{"formula": "a Ga vacancy with added 2 H near the interface of Al2O3 on As-terminated In0.5Ga0.5As(001)", "case": "5.4 Å into the In0.5Ga0.5As from interface 1, the upper As-terminated (001) face of In0.5Ga0.5As against Al2O3", "xc": "r2SCAN", "remark": "one site in one model; the defect moves or rebonds away from this site; not checked against measurements", "passivation reaction energy (negative if exothermic) exchanging atoms with H2 molecules (Fermi level at mid-gap of In0.5Ga0.5As) [eV]": -0.59}